First-principles data

AlGaNAs (P3m1, trigonal), +4.5% uniaxial strain along [1-100] / GGA-PBEsol / density of states within about 0.2 eV of the Fermi level: 0.119 states/eV per atom / uniaxial stress, positive in tension: 2.777 GPa
Ge2WCrTe6, sheet, +2.4% biaxial strain in its plane / GGA-PBEsol (remark: doubtful) / density of states within about 0.2 eV of the Fermi level: 0.449 states/eV per atom / spin polarisation near the Fermi level: 31.53 % / energy relative to the unstrained cell: -9.864 meV/atom